Computed values

C2/m β-Ga2O3 as a free-standing (001) film of 6 cation layers, indexed on a 12.2 × 3.0 × 5.8 Å cell, 2×1 cell, with 4 H2O taken up on each face per 37 Å² cell by r²SCAN+rVV10 (remark: not checked against measurements) → mean bond length of O bound to 3 cations (at the surface) 1.88 Å, mean Bader charge of O bound to 3 cations (at the surface) -1.30 e, mean bond length of O bound to 4 cations (at the surface) 2.01 Å, mean Bader charge of O bound to 4 cations (at the surface) -1.31 e, mean bond length of OH bound to 1 cation (at the surface) 1.83 Å, mean Bader charge of OH bound to 1 cation (at the surface) -0.64 e
TiO2 (amorphous), reaction Ti-O + H2O → Ti-OH + H-O of one molecule with one Ti-O bond, at one 1.82 Å bond picked for a low product, with the attacked Ti bonded to 5 O, and the leaving O to 2 Ti at an angle of 146° to the bond by r²SCAN+rVV10 (remark: this method missed its lab check on reaction energies; a learned potential made the glass; other bonds change too; the search is unsure in glasses with a metal; the attacked bond doesn't fully break) → free energy of reaction (each gas at 1 bar, 25 °C) -0.30 eV, free energy of reaction (each gas at 1 bar, 400 °C) 0.37 eV, free energy of reaction (each gas at 1 bar, 900 °C) 1.24 eV
the reaction Ni(iPr-amd)2* → Ni(iPr-amd)* + iPr-amd* on Ni-terminated δ-Ni2Si(100) (axes b < a < c), iPr-amd: N,N'-diisopropylacetamidinate by rev-vdW-DF2 (remark: this method puts whole depositions too far uphill) → reaction energy (each species adsorbed separately) -1.84 eV
O_i in a-In-Zn-O (In:Zn = 1:3), at a site where it rests at charge 0 as a peroxide ion, with O bonded to Zn at 1.95 Å, In at 2.21 Å, and O bonded to Zn at 1.95 Å, Zn at 2.06 Å by r2SCAN meta-GGA (remark: a learned potential made the glass; not checked against measurements, and a related check on crystals missed; the RPA puts such levels lower in energy; one site in one model; includes a lasting rearrangement of the glass) → transition level below conduction band (0/-2) 0.14 eV
gallium nitride, Si_N center, charge 0, spin 1/2, about C1 symmetry, nucleus: Ga with 4 N at 1.93 to 1.95 Å, 4.94 Å from the atom with the most spin by HSE06 hybrid DFT (remark: the isotropic part lacks core polarization) → principal ⁶⁹Ga hyperfine value (smallest in size) 19.3 MHz, principal ⁶⁹Ga hyperfine value (middle in size) 19.7 MHz, principal ⁶⁹Ga hyperfine value (largest in size) 27.9 MHz
elementary step CH2CHCH2* + O* → CH2CHCH* + OH* on Rh(111) by r²SCAN+rVV10//rev-vdW-DF2 (remark: not checked against measurements; the slab's lower magnetic state isn't used) → reaction energy (each species adsorbed separately) 0.28 eV
palladium [Fm-3m, no. 225], diffusion of interstitial N by RPBE + harmonic transition-state theory on rescaled r²SCAN geometries and vibrations (remark: the same calculation in r2SCAN missed its lab check on diffusivities; run without spin, though r2SCAN would give the crystal moments) → log10 of the diffusivity in m²/s (100 °C) -18.4, log10 of the diffusivity in m²/s (400 °C) -13.1, log10 of the diffusivity in m²/s (800 °C) -10.7, activation energy of diffusion (Arrhenius slope at 400 °C) 0.87 eV, log10 of the diffusion prefactor D0 in m²/s (400 °C) -6.6
interstitial C at the asymmetric 52.2° grain boundary (3 -4 0)/(2 -11 10) (Σ75) in CsCl-type RuAl, site ranked 65 of 125 from the most stable by a learned potential, 0.75 solute atoms per nm² by PBEsol + Landauer transport (remark: the same calculation in r2SCAN missed its lab check on pure metals' clean boundaries) → specific resistance added to the clean boundary's 0.085 fΩ m², specific resistance 1.36 fΩ m², mean electron reflection probability (incident from the (3 -4 0) grain) 65.0 %, mean electron reflection probability (incident from the (2 -11 10) grain) 65.1 %, Landauer conductance per area 0.4769 ×10¹⁵ S/m²
rearranged form of amorphous SiO2 with free OH, after adsorbing 5.5 HF per nm², removal of one surface atom as H2O(g), 1.45 nm² cell by rev-vdW-DF2//r²SCAN+rVV10 (remark: not checked against measurements; a rebuilt layer, which a real surface needn't reach; an upper bound; one patch of a glass that a learned potential made) → removal energy (at the easiest site found, with any ligands taken from the surface) 0.41 eV
the gas-phase dissociative ionization e⁻ + MoF3Cl3 → MoF3Cl2 + Cl⁺ + 2 e⁻ by CCSD(T)//ωB97X-D3(BJ) (remark: not checked against measurements; some of this molecule's thresholds have a large triples correction) → thermochemical threshold energy at 0 K 14.51 eV
oxidation of the Ge–H bond in the Ge cluster model GeH(GeH3)F-H by peracetic acid in aqueous solution, 3 further explicit waters, etchant at 1 mol/L, multistep oxidation by ωB97M-V/C-PCM//B3LYP-D4 (remark: this method missed its lab check; the change with temperature is unreliable; B3LYP-D4 and ωB97M-V disagree, so the saddle may be misplaced; probably too high, as this functional overestimates saddles with a long O-O bond; ωB97M-V's barriers for Ge and SiGe are far above those from measured etch rates) → log10 of the Eyring rate per bond in s⁻¹ (80 °C, 1 mol/L of etchant) -8.6
V_O + 2 H near the a-HfO2/a-InGaZn4O7 interface, 1.8 Å into the amorphous HfO2 from interface 1 by HSE06 hybrid DFT (remark: one site in one model; the passivant doesn't stay bonded at the defect) → net spin moment (charge state +4) 0.00 μB
α-Al2O3 [R-3c], C on O's site next to Ga on Al's site, charge -2, atom: Ga with 1 C at 1.86 Å and 5 O at 1.90 to 2.26 Å, part of the defect by r2SCAN meta-GGA → Bader charge of Ga (ground state) 1.70 e
aqueous cleavage of the Si-O bond of Si(OH)2(O⁻)-OSiH3 (a cluster model of SiO2 in an alkali) by HF2⁻, 3 further explicit waters, etchant at 1 mol/L, associative path by r²SCAN-D4/SMD//B3LYP-D4 (remark: this method missed its lab check; continuum solvation is poor at so high a charge) → Gibbs energy barrier at 25 °C (largest rise from the reactants or any minimum reached first) 57.6 kJ/mol, log10 of the Eyring rate per bond in s⁻¹ (25 °C, 1 mol/L of etchant) 2.7
amorphous InGaZnO4 of low density (5.53 g/cm³), O atom (bonded to 3 In and 1 Zn; 3.86 Å from the defect) at interstitial H (charge +1; as a hydroxyl; nearest metals Zn at 2.4 Å, Ga at 2.5 Å, Ga at 2.5 Å, In at 2.6 Å and In at 3.0 Å) by r2SCAN meta-GGA (remark: not checked against measurements; a learned potential made the glass; without the cell's charged background, about 0.2 eV higher per unit of positive charge; with the core hole its sign may differ) → initial-state O 1s binding-energy shift (relative to its element's mean in the defect-free film) 0.09 eV, initial-state O 1s binding-energy shift (relative to the same atom without the defect) 0.04 eV
the reaction CNH2* → CNH* + H* on Si-terminated C54-TiSi2(111) by harmonic transition-state theory on RPBE//rev-vdW-DF2 → log10 of the forward rate constant in s⁻¹ (200 °C) 3.5, log10 of the forward rate constant in s⁻¹ (300 °C) 5.1, log10 of the forward rate constant in s⁻¹ (400 °C) 6.3